Simulation summary

## ordered SnS0.75Se0.25 (No. 65), +0.75% isotropic strain within the (001) plane
PBEsol results
longest S bond length in the first coordination shell: 2.920 Å
εzz (z normal to the (001) plane): -0.573 %

## Cd3Zn3STe5 (No. 8), -1% isotropic strain within the (001) plane
PBEsol results
longest S bond length in the first coordination shell: 2.543 Å
εzz (z normal to the (001) plane): 0.697 %

## ordered NaBiS1.5Te0.5 (No. 8), +1.6% [100] uniaxial strain
PBE results
longest S bond length in the first coordination shell: 3.326 Å
avg. transverse strain εT: -0.297 %

## Mg3ZnS3Se (Pmm2), -1% biaxial strain in the (001) plane
PBEsol results
longest S bond length in the first coordination shell: 2.455 Å
εzz (z normal to the (001) plane): 1.383 %

## ordered SnS0.2Se0.4Te0.4 (No. 44), +2% isotropic strain within the (100) plane
PBEsol results
longest S bond length in the first coordination shell: 3.120 Å
εzz (z normal to the (100) plane): -1.307 %

## ordered Mo0.5W0.5S2 (No. 12), -0.5% isotropic strain within the (100) plane
PBE+D3(BJ) results
longest S bond length in the first coordination shell: 2.403 Å
εzz (z normal to the (100) plane): 0.169 %

## Na5LiS6 (Amm2), +0.8% biaxial strain in the (010) plane
PBEsol results
longest S bond length in the first coordination shell: 2.165 Å
εzz (z normal to the (010) plane): -0.508 %

## manganous sulfide (No. 36), -1.5% [100] uniaxial strain
PBEsol results
longest S bond length in the first coordination shell: 2.329 Å
avg. transverse strain εT: 0.525 %

## In3Ag5S4 (Cm), at 1 GPa
PBEsol results
longest S bond length in the first coordination shell: 2.777 Å
volumetric strain: -3.262 %

## VSn3S8 (P2/m), +0.75% uniaxial strain along [100]
PBE+D3(BJ) results
longest S bond length in the first coordination shell: 2.607 Å
avg. transverse strain εT: -0.269 %

## AgGaSeS (No. 24), -1% isotropic strain within the (001) plane
r²SCAN results
longest S bond length in the first coordination shell: 2.531 Å
εzz (z normal to the (001) plane): 1.456 %

## ordered W0.75Mo0.25S0.5Te1.5 (No. 6), under 4 GPa
PBE+D3(BJ) results
longest S bond length in the first coordination shell: 2.403 Å
volumetric strain: -6.525 %

## LiCrS2 (No. 12), +1.6% isotropic strain within the (001) plane
PBEsol results
longest S bond length in the first coordination shell: 2.586 Å
εzz (z normal to the (001) plane): -0.944 %

## laffittite (AgHgAsS3), -1.5% isotropic strain within the (001) plane
r²SCAN results
longest S bond length in the first coordination shell: 2.956 Å
εzz (z normal to the (001) plane): 1.794 %

## WMo3S8 (Imm2), +1% biaxial strain in the (010) plane
PBE+D3(BJ) results
longest S bond length in the first coordination shell: 2.414 Å
εzz (z normal to the (010) plane): -0.324 %

## MoReS4 (No. 12), +2% [001] uniaxial strain
r2SCAN+D3(BJ) results
longest S bond length in the first coordination shell: 2.467 Å
avg. transverse strain εT: -0.416 %